DFT results

DFT-PBEsol run on SnK2Cs2GeF12 [C2, no. 5] finished: ΔE_mix vs. P312 CsKSnF6 and P312 CsKGeF6 = 0.819 meV/atom
TM run on iridium diboride (IrB2) [Pmmn, no. 59] finished: volume per atom = 9 Å^3/atom
hybrid DFT (HSE06) run on VRuTe3 [R-3] (remark: doubtful: the cell and its end members may not have kept one structure) finished: ΔE_mix vs. R-3 Ru2Te3 and R-3 V2Te3 = 11.69 meV/atom
r²SCAN+rVV10 run on sanmartinite (zinc tungstate), Fe_Zn, 1 in 4 finished: substitutional energy = 0.6 eV